According to r²SCAN+rVV10, a Li-for-Ge substitution in cristobalite-like GeSe2 (I-42d, no. 122) (remark: this charge state isn't settled) has a Bader charge on Li for defect charge state q = +3 of 0.90 e, a Bader charge on Li for defect charge state q = +2 of 0.89 e, a Bader charge on Li for defect charge state q = +1 of 0.89 e, a Bader charge on Li for defect charge state q = 0 of 0.89 e, a Bader charge on Li for defect charge state q = -1 of 0.88 e and a Bader charge on Li for defect charge state q = -3 of 0.87 e. According to r²SCAN+rVV10, a Li-for-Pb substitution in B1 PbS has a Bader charge on Li for defect charge state q = -1 of 0.91 e. At the r²SCAN+rVV10 level, Li at an interstitial site in wurtzite CdSe (P6_3mc, no. 186) shows a Bader charge on Li for defect charge state q = +1 of 0.90 e. According to r2SCAN, a Li-for-Ti substitution in rhombohedral BaTiO3 (remark: this charge state isn't settled) has a Bader charge on Li for defect charge state q = 0 of 0.89 e and a Bader charge on Li for defect charge state q = -3 of 0.91 e.